r²SCAN+rVV10 gives cadmium hydrazinium sulfate (P-1) an occupation n_3p per S atom of 1.2, an occupied S 3p band centre relative to the VBM of -5.99 eV, an occupation n_2p per O atom of 4.9 and an occupied O 2p band centre relative to the VBM of -2.79 eV.
r2SCAN gives BaMgGa₂Sn₂ intermetallic (P-3m1) an occupation n_5p per Ba atom of 6.0, a mean energy of the filled barium 5p states measured from the Fermi level of -14.22 eV, an occupation n_4s per Ga atom of 1.4, a mean energy of the filled gallium 4s states measured from the Fermi level of -6.04 eV, an occupation n_4p per Ga atom of 2.3 and a mean energy of the filled gallium 4p states measured from the Fermi level of -3.66 eV.
r2SCAN gives Cu2NiSn (Pmmn) an occupation n_3d per Cu atom of 9.8, a mean energy of the filled copper 3d states measured from the Fermi level of -3.32 eV, an occupation n_3d per Ni atom of 9.0, a mean energy of the filled nickel 3d states measured from the Fermi level of -1.68 eV, an occupation n_5s per Sn atom of 1.5 and a mean energy of the filled tin 5s states measured from the Fermi level of -8.44 eV.
r2SCAN predicts that the vanadium aluminum boride VAlB₄ (P6/mmm) has an occupation n_3d per V atom of 3.8, a mean energy of the filled vanadium 3d states measured from the Fermi level of -3.02 eV, an occupation n_3p per Al atom of 1.4, a mean energy of the filled aluminum 3p states measured from the Fermi level of -8.86 eV, an occupation n_2p per B atom of 2.7 and a mean energy of the filled boron 2p states measured from the Fermi level of -6.00 eV.